Computed values

## lanthanum phosphide (P6_3/mmc)
r2SCAN meta-GGA results
formation energy: -1.71 eV per atom
expt.: LaP (NaCl type, Fm-3m): formation enthalpy -72.2 kcal/mol

## cuprous telluride (P6_3/mmc)
r2SCAN meta-GGA results
formation energy: 0.19 eV per atom
expt.: Cu2Te (phase not stated): formation enthalpy -10 kcal/mol (298 K)

## Rb2O2 (Immm)
r2SCAN meta-GGA results
formation energy: -1.13 eV per atom
expt.: formation enthalpy -472 kJ/mol, or -1.223 eV/atom (298 K)

## copper(II) tantalate (C2/m)
r2SCAN+U results
formation energy: -2.56 eV per atom